First-principles data

Formula, Symmetry, System, Functional, Remark, Result
cubic carbon, Fd-3m, "Si_C-Mg_C associate, most stable configuration of each charge state", DD-r2SCAN, -, "minimum principal component of the elastic dipole tensor for q = 0 (positive = expansive) 10.5 eV; P_2 (q = 0), elastic dipole tensor eigenvalue with P_1 ≤ P_2 ≤ P_3 (positive for expansion) 61.2 eV; highest principal component of the elastic dipole tensor, P_max (charge state 0, positive for expansion of the host) 61.2 eV"
amorphous oxide of In and Ga in the atomic ratio 1:2, -, "Ga atom (bonded to 4 O; to 5 O without the defect; 2.11 Å from the defect) at an O vacancy (charge 0; the missing O was bonded to 3 Ga; nearest metals Ga at 1.6 Å, Ga at 2.0 Å, Ga at 2.1 Å, In at 3.3 Å and Ga at 3.4 Å)", HSE06 on r2SCAN geometries, such values missed their lab check; a learned potential made the glass; includes a lasting rearrangement of the glass, nuclear quadrupole coupling constant C_Q of ⁷¹Ga -24.4 MHz
BH₂ on Ru(0001) + 3.1 Me-amd/nm² precoverage, -, "1.59 nm² cell, Me-amd: N,N'-dimethylacetamidinate", optB88-vdW//rev-vdW-DF2, the same calculation in rev-vdW-DF2 missed its lab check on clean surfaces, ΔE_f [BH₃(g)/H₂(g) reference] -1.91 eV
V_O near the orthorhombic Hf₀.₅Zr₀.₅O₂(100)/amorphous Al₂O₃ interface, -, "interface 1 + 3.3 Å into o-Hf₀.₅Zr₀.₅O₂, 1 hafnium + 2 zirconium neighbours", hybrid DFT (HSE06), one site in one model; a metastable level; this method missed its lab check, "defect level (-1/-2) above E_V of a-Al₂O₃ 4.87 eV; E_c − E(-1/-2), amorphous Al₂O₃ 0.57 eV"
Ni(CH3N(CH3)CH2C(CH3)O)(dmap) adsorbed on Al-terminated Ni2Al3(10-11), -, dmap: 1-dimethylamino-2-propoxide, optB88-vdW//rev-vdW-DF2, the same calculation in rev-vdW-DF2 missed its lab check; a bond is so stretched that an adsorbate may be little more than its pieces, "reaction energy of formation from solid nickel and the gases CH₄, H₂O, NH₃ and H₂ 4.59 eV"
"H:Si₀.₅Ge₀.₅(100)-2×1 (two H per dimer, one on each atom)", -, "reaction Si-H* + AlCl3 → Si-AlCl2* + HCl (ligand exchange on a hydrogen-ended surface), slab model with a 1.22 nm² lateral cell", ωB97M-V//r2SCAN+rVV10, not checked against measurements; one random arrangement of the alloy, "activation energy with respect to the adsorbed reactant 1.72 eV; apparent barrier referenced to separated reactants 0.88 eV; barrier for the back reaction of the adsorbed products 0.30 eV; overall barrier height, largest energy difference between any state and a later, higher one, counting desorption 1.80 eV"
zinc telluride, -, "Hᵢ center, total magnetic moment 0 μB for q = +1 and 1 μB for q = 0", DFT (r2SCAN), "one charge is never the lowest (negative U); such barriers missed their lab check, and real ones can be far lower", "height of the crossing point above the initial-state minimum in the configuration coordinate diagram, electron capture at q = +1 0.00 eV; electron capture barrier from Marcus theory (initial charge state +1) 0.00 eV; ΔE_b for hole capture, q = 0 (classical, from potential energy curves along the configuration coordinate) 0.37 eV; hole capture barrier from Marcus theory (initial charge state 0) 0.14 eV"
H₂PO₄⁻-mediated Si–O bond scission in the SiO₂ model cluster Si(OSiH₃)(OH)₂-OH in water, -, "3 additional explicit H₂O, etchant at 1 mol L⁻¹, associative reaction path", PBE0-D3(BJ)/SMD//B3LYP-D4, this method missed its lab check, Gibbs energy ΔG of the post-reactive complex relative to the reactants at infinite separation (25 °C) -6.4 kJ/mol